{"compound": "amorphous ZrO2/amorphous Al2O3 heterostructure", "system": "Zr atom (bonded to 7 O at 2.12 to 2.36 Å; 1.9 Å from the defect's centre; 2.6 Å into the amorphous ZrO2 from the interface) at an O vacancy (charge 0; 4.2 Å into the amorphous ZrO2 from the interface) in a stack", "method": "r2SCAN ΔSCF on HSE06 geometries", "remark": "atoms' shifts narrowly missed their lab check; one small model of the interface; includes a wider rearrangement of the stack", "core-level Zr 3d binding-energy shift (relative to the same atom without the defect) [eV]": -1.47}
{"compound": "monoclinic zirconium dioxide", "space_group": "P21/c", "system": "(N_O + C_O) complex, charge +3, on the O site with 3 Zr at 2.05 to 2.16 Å, atom: Zr with 5 O at 2.02 to 2.12 Å, 1 N at 2.37 Å and 1 C at 2.49 Å, 2.4 Å from the defect", "method": "PBEsol ΔSCF on r2SCAN geometries", "remark": "such values missed their lab check, which had only other elements", "core-level Zr 3d binding-energy shift (relative to the perfect crystal) [eV]": 0.75}
{"compound": "orthorhombic Hf0.5Zr0.5O2(100) on amorphous SiO2", "system": "Zr atom (bonded to 6 O at 2.06 to 2.21 Å and 1 F at 2.07 Å; bonded to the added F; 1.6 Å into the orthorhombic Hf0.5Zr0.5O2 from the interface) at an O vacancy with added F (charge +1; 0.7 Å into the orthorhombic Hf0.5Zr0.5O2 from the interface) in a stack", "method": "HSE06 ΔSCF", "remark": "atoms' shifts narrowly missed their lab check; one small model of the interface; the alloy is an ordered stand-in", "core-level Zr 3d binding-energy shift (relative to the mean line inside the orthorhombic Hf0.5Zr0.5O2 without the defect) [eV]": 0.48}